a-SiBCN (8 at.% H, Si28B24N54C8H10 supercell), one H2O molecule, at one cell's bottleneck, centred 2.17 Å from the nearest atom of the undisturbed glass, closest contact O to H 2.06 Å, at the transition state by r2SCAN+rVV10 (remark: the glass is a bond-switching model; for the intact gas, which may also react with the glass; what the saddle joins is unconfirmed; the barrier is only a lower bound for its path) => net charge of the molecule from Bader analysis -0.01 e, max. bond length (molecule) 0.973 Å, maximum host-atom displacement 0.19 Å, host strain energy 0.33 eV